Simulation summary

[r2SCAN+rVV10] MFM capacitor at V = 0 (film: Pca21 Hf0.5Zr0.5O2 (001), both electrodes: IrO2 (100) with O termination), 10 cation planes thick, ordered alloy, rutile IrO2 strained to fit the film, abrupt single-domain model, polarization counted from cubic fluorite, at the interface that the polarization points away from (remark: not checked against measurements; the film became distorted at an interface; the film reconstructed here): areal density of contacts from the film's Hf to the electrode's Ir = 6.3 per nm², shortest length of contacts from the film's Hf to the electrode's Ir = 3.06 Å, mean length of contacts from the film's Hf to the electrode's Ir = 3.23 Å